Calculated properties

Within r²SCAN+rVV10, P substituting for Se (site 1 of 3) in CdHgSeTe (space group P3m1) (1 in 9) is found to have a ΔE_sub of 1.44 eV.

A Hg_Ag center in AgGa3As2Se2 (space group P-4m2) (1 out of 4) was studied in DFT (r2SCAN), where its ΔE_sub equals 0.93 eV.

A Pd_Ni center (4-fold site) in Ca2CoNi3As4 (calcium cobalt nickel arsenide) (space group C222) (1 out of 9) was studied in MACE-MPA-0 (machine-learned potential), where its ΔE_sub equals -0.28 eV.

Within SOGGA, a Cl_Se center (next to 2 Sc and 4 Y) in YScSe2 (yttrium scandium selenide) (space group P4/mmm) (1 out of 16) is found to have a ΔE_sub of 1.04 eV.

An As_Si center (6-fold site) in TiTaSi (titanium tantalum silicide) (space group P31m) (1 out of 9) was studied in optB86b-vdW (remark: doubtful: it includes the strain energy of another functional's geometry), where its ΔE_sub equals 0.04 eV.

Sr substituting for La in La2NiAl4Ge2 (space group I4/mmm) (1 in 8) was studied in r²SCAN+rVV10, where its ΔE_sub equals 0.68 eV.

Within WC, an Ag_Au center in Ca-La-Au-Zn compound CaLaAuZn (space group F-43m) (1 out of 8) (remark: doubtful: it includes the strain energy of another functional's geometry) is found to have a ΔE_sub of 0.97 eV.

Within hybrid DFT (HSE06), a Ga_In center (site 1 of 3) in tetragonal In2S3 (1 out of 16) (remark: doubtful: it includes the strain energy of another functional's geometry) is found to have a ΔE_sub of 0.14 eV.

Within DFT-PBEsol, Pd substituting for Co in Fe2CoSn3 (space group Cmmm) (1 in 6) is found to have a ΔE_sub of -0.35 eV.

Within DFT (LDA), a W_Sc center in Sc2NbSi2 (scandium niobium silicide) (space group P4/mbm) (1 out of 12) (remark: doubtful: it includes the strain energy of another functional's geometry) is found to have a ΔE_sub of 0.80 eV.

Within SevenNet-0 (machine-learned potential), a Fe_Pt center (site 2 of 2) in Pt-Au-Zn compound Pt3AuZn4 (space group P4/mmm) (1 out of 12) is found to have a ΔE_sub of 1.26 eV.

Within SevenNet-l3i5 (machine-learned potential), a Ge_Ga center (site 2 of 4) in ordered In0.5Ga0.5Se0.125Te0.875 (space group Pm) (1 out of 8) (remark: doubtful: it includes the strain energy of another functional's geometry) is found to have a ΔE_sub of 0.77 eV.

An As_Pd center in pyrite-type PdSe2 (1 out of 8) was studied in DFT-PBEsol, where its ΔE_sub equals 1.32 eV.

Within optB88-vdW, a Zr_Cu center in 2H-CuAlO2 (1 out of 8) (remark: doubtful: it includes the strain energy of another functional's geometry) is found to have a ΔE_sub of 0.04 eV.

Within DFT-PBEsol, an Ag_Au center in La3Au3Sb4 (lanthanum gold antimonide) (space group I-43d) (1 out of 12) is found to have a ΔE_sub of 0.56 eV.

A Pd_Ag center (site 1 of 4) in Ag-Cu-Al compound Ag4Cu3Al (space group R3m) (1 out of 16) was studied in vdW-DF3-opt1 (remark: doubtful: it includes the strain energy of another functional's geometry), where its ΔE_sub equals -0.44 eV.

A K_Ba center in Ba2TiSnO6 (barium titanium tin oxide) (space group Fm-3m) (1 out of 8) was studied in SCAN (remark: doubtful: it includes the strain energy of another functional's geometry), where its ΔE_sub equals 4.71 eV.

Within r²SCAN-L, a La_Pu center in fcc PuH2 (1 out of 8) (remark: not the ground state; doubtful: it includes the strain energy of another functional's geometry) is found to have a ΔE_sub of -0.64 eV.

Within HSE06+D3(BJ), a Rh_Pt center in TiPtS4 (titanium platinum sulfide) (space group P-3m1) (1 out of 6) (remark: doubtful: it includes the strain energy of another functional's geometry) is found to have a ΔE_sub of -0.17 eV.

Within hybrid DFT (HSE06), a Fe_Mo center (site 1 of 2) in Mo2SnS6 (molybdenum tin sulfide) (space group P3m1) (1 out of 8) (remark: doubtful: it includes the strain energy of another functional's geometry) is found to have a ΔE_sub of 3.54 eV.

Within DFT-PBEsol, a S_Br center (next to 1 Ca and 2 Pb) in a sheet of Ca2PbBr6 (calcium lead bromide) (1 out of 18) is found to have a ΔE_sub of 2.45 eV.

P substituting for Se (site 2 of 5) in Cd7ZnSe5Te3 (space group Pm) (1 in 10) was studied in MACE-MPA-0 (machine-learned potential), where its ΔE_sub equals 1.18 eV.

Within DFT (r2SCAN), a C_As center (site 1 of 3) in AgSn2As3 (silver tin arsenide) (space group Cc) (1 out of 18) is found to have a ΔE_sub of 2.72 eV.

Within hybrid DFT (HSE06), a Na_Li center in LiLaC2N4 (space group P21/m) (1 out of 4) (remark: doubtful: it includes the strain energy of another functional's geometry) is found to have a ΔE_sub of 0.83 eV.